bare TiN(100) surface relative to an amorphous Si3N4 surface with NH2 and NH densities of 4.3 and 4.3 nm⁻², initial uptake of bis(ethylcyclopentadienyl)ruthenium after the inhibitor dichlorodimethylsilane (100 Pa; a full layer wherever it stays), precursor supplied at 10 Pa
functional: transition-state theory on rev-vdW-DF2//r2SCAN+rVV10 (no better than guessing on published processes)
remark: this method missed its lab check on sticking probabilities; first steps on ideal surfaces, not a film's selectivity; one patch of a glass that a learned potential made; the limits are for a further step that takes 1 s or no time; the slab has a lower form; this approach missed its lab check on selectivity; uptake on Si3N4 may be too high; uptake on TiN(100) may be too high
lower bound on log10 of the TiN(100):Si3N4 uptake-rate ratio at 150 °C: 36.1
lower bound on log10 of the TiN(100):Si3N4 uptake-rate ratio at 250 °C: 29.3
lower bound on log10 of the TiN(100):Si3N4 uptake-rate ratio at 350 °C: 24.7
log10 of the TiN(100)/Si3N4 uptake rate ratio, upper limit, at 150 °C: 39.9
log10 of the TiN(100)/Si3N4 uptake rate ratio, upper limit, at 250 °C: 32.4
log10 of the TiN(100)/Si3N4 uptake rate ratio, upper limit, at 350 °C: 27.3